Computed values

r2SCAN with HSE06 band edges run on orthorhombic CaZrO3 [Pnma], F on O's site, site 8d at 0.2 0.56 0.7 (remark: further charges may be stable) finished: (+1/0) thermodynamic transition level above the valence band edge = 5.37 eV, (+1/0) thermodynamic transition level below the conduction band edge = 0.27 eV